DFT results

compound & space group & theory & result \\
\hline
CsCu$_{2}$ICl$_{2}$ & P2$_{1}$/m, #11 & r2SCAN+rVV10 & elastic constant (C11) 25.2 GPa; elastic constant (C12) 18.3 GPa; elastic constant (C13) 14.3 GPa; elastic constant (C22) 30.3 GPa; elastic constant (C23) 18.8 GPa; elastic constant (C33) 22.5 GPa \\
ErNiGe$_{3}$ & Cmmm, #65 & DFT (r2SCAN) & elastic constant (C55) 58.9 GPa; elastic constant (C66) 74.3 GPa \\
Cs$_{2}$Zn(N$_{3}$)$_{4}$ & Pca2$_{1}$, #29 & DFT (r2SCAN) & elastic constant (C44) 8.2 GPa; elastic constant (C55) 6.0 GPa; elastic constant (C66) 8.5 GPa \\
C$_{5}$H$_{9}$N$_{3}$S & P$\bar{1}$, #2 & r2SCAN+rVV10 & elastic constant (C44) 7.9 GPa; elastic constant (C55) 5.7 GPa; elastic constant (C66) 8.8 GPa; elastic constant (C14) -4.7 GPa; elastic constant (C15) 4.3 GPa; elastic constant (C16) -3.4 GPa \\
Gd$_{4}$Ga$_{2}$O$_{9}$ & P2$_{1}$/c, #14 & DFT (r2SCAN) & elastic constant (C44) 60.5 GPa; elastic constant (C55) 59.0 GPa; elastic constant (C66) 65.0 GPa; elastic constant (C15) 9.3 GPa; elastic constant (C25) -0.2 GPa; elastic constant (C35) 6.2 GPa \\
Mg$_{2}$HgCdSe$_{4}$ & I$\bar{4}$2m, #121 & r2SCAN+rVV10 & elastic constant (C11) 64.4 GPa; elastic constant (C12) 46.8 GPa; elastic constant (C13) 46.1 GPa; elastic constant (C33) 60.3 GPa; elastic constant (C44) 22.3 GPa; elastic constant (C66) 22.5 GPa \\
Sc4Pt2Ga5 & P2/m & DFT (r2SCAN) & elastic constant (C11) 193 GPa; elastic constant (C12) 58.3 GPa; elastic constant (C13) 72.5 GPa; elastic constant (C22) 112 GPa; elastic constant (C23) 71.5 GPa; elastic constant (C33) 183 GPa \\
Ba2CuIn3 & Cm & DFT (r2SCAN) & elastic constant (C46) 5.8 GPa \\